DFT results

the HfSnO₄ (100) surface (Cmmm, orthorhombic) (6.8 Å film) was studied in MS2, where its electron affinity χ equals 5.8 eV.

Within PBE+D3(BJ), a sheet of InS (P6₃/mmc, hexagonal) (2 layers) is found to have an electron affinity χ of 4.7 eV.

Within DFT (LDA), a sheet of MoSTe (R3m, rhombohedral) (1 layer) (remark: doubtful) is found to have an electron affinity χ of 5.0 eV.

Within r2SCAN+rVV10, a sheet of SnGeSeTe (Pm) (2 layers) (remark: doubtful) is found to have an electron affinity χ of 4.6 eV.

the CdSb (010) surface (Pbca, orthorhombic) (4.1 Å film) was studied in PBE+D3(BJ), where its electron affinity χ equals 3.3 eV.

Within DFT-PBEsol, a sheet of PtPdS₄ is found to have an electron affinity χ of 5.2 eV.

Within TPSS, the (11-20) surface of Zn2SeTe (P3m1) (8.4 Å film) is found to have an electron affinity χ of 3.6 eV.

Within SCAN, the In₂AlP₂As (11-20) surface (P3m1, trigonal) (4.1 Å film) is found to have an electron affinity χ of 3.6 eV.